First-principles data

the aqueous cleavage of the Si-O bond of Si(CH2NH2)(OH)2-OSiH3 (a cluster model of a low-k film or a silane's monolayer) by F⁻, 3 further explicit waters, etchant at 1 mol/L, associative path; r2SCAN-D4/SMD//B3LYP-D4 (remark: this method missed its lab check; the change with temperature is unreliable); per-bond log10 TST rate (rate in s⁻¹) for 1 M etchant at T = 80 °C: 4.3
monoclinic hafnium oxide in P21/c, monoclinic, tungsten incorporated on the hafnium sublattice next to interstitial hydrogen, charge 0, spin 1/2, about C1 symmetry, nucleus: H with 1 W at 1.64 Å, part of the defect, 1.64 Å from the atom with the most spin; HSE06; eigenvalue of A(¹H) closest to zero: -35.2 MHz; middle principal ¹H HFC value by magnitude: -66.1 MHz; ¹H principal hyperfine coupling constant (largest in magnitude): -68.9 MHz
HZO in Pc, monoclinic, magnesium incorporated on the hafnium sublattice next to silicon incorporated on the hafnium sublattice, polar orthorhombic phase, Hf and Zr in alternate (001) planes, charge -1, spin 1/2, about C1 symmetry, nucleus: Zr with 7 O at 2.10 to 2.22 Å, 2.15 Å from the atom with the most spin; HSE06 (remark: this charge is never the stable one; the isotropic part is numerically unsure by about 3 MHz; the isotropic part lacks core polarization); ⁹¹Zr isotropic hyperfine coupling constant: 9.03 MHz
gas-phase dissociative electron attachment e⁻ + Mo(NtBu)Cl → MoCl⁻ + NtBu; CCSD(T)//ωB97X-D3(BJ) (remark: not checked against measurements; some of this molecule's thresholds have a large triples correction; a ground state's spin is unsure); thermochemical threshold at 0 K: 3.76 eV
reaction of HF with Si(GeH3)(SiH3)(OH)–GeH3 (model compound for SiGe) that cleaves the Si–Ge linkage in aqueous solution, 3 added explicit waters, c(etchant) = 1 mol/L, associative path instead of the lowest path located; r2SCAN-D4/SMD//B3LYP-D4 (remark: this method missed its lab check; rough, as a constrained structure stands in for a saddle; ωB97M-V's barriers for Ge and SiGe are far above those from measured etch rates); largest free energy barrier at 25 °C measured from the reactants or any preceding minimum: 72.4 kJ/mol
wurtzite aluminum nitride, nitrogen interstitial, μ_tot(q = 0) = 1 μB, μ_tot(q = -1) = 0 μB; DD-r2SCAN (remark: such values missed their lab check); vertical emission energy for radiative capture of an electron by the defect in charge state 0: 2.08 eV; E_opt (vertical), electron photoionization to the conduction band from charge -1: 4.78 eV; classical (Franck-Condon) emission energy for radiative hole capture at charge -1: 1.86 eV; E_opt (vertical), hole photoionization to the valence band from charge 0: 4.57 eV
cubic ruthenium aluminide in Pm-3m, cubic, randomly distributed substitutional Hf on Al sites, Al-site fraction 6%, overall site fraction 2.8/100, no phonons, direction-averaged; PBEsol + Kubo-Greenwood; residual resistivity ρ0: 11.0 uOhm cm; residual electrical resistivity normalized by defect concentration: 3.9 μΩ cm per % of sites
bare ZrO2(001) (monoclinic, rearranged, 16.8 HF adsorbed per nm²), surface unit cell of 1.07 nm²; r2SCAN+rVV10 (remark: a rebuilt layer, which a real surface needn't reach; from a provisional projection); average ICOHP of uncleaved zirconium–oxygen back bonds before the surface is modified (raised surface Zr with 6 added F attached): -6.80 eV; mean ICOHP of unbroken Zr–O backbonds after surface modification (lifted surface Zr bound to 6 added F): -3.15 eV